Th diffusion along the coincidence interface of Ir(111) with two sheets of graphene, 13 surface cells on 16 of graphene, rotated 13.9°, with graphene strained by -0.5% and -0.5% by r²SCAN+rVV10 (remark: the same calculation in r2SCAN missed its lab check; an idealized interface) => energy of the substitutional Th above the most stable state of Th there 0.00 eV, energy of the pair of substitutional Th and a vacancy on Ir sites above the most stable state of Th there 1.14 eV, energy of the Th interstitial or interstitialcy above the most stable state of Th there 1.12 eV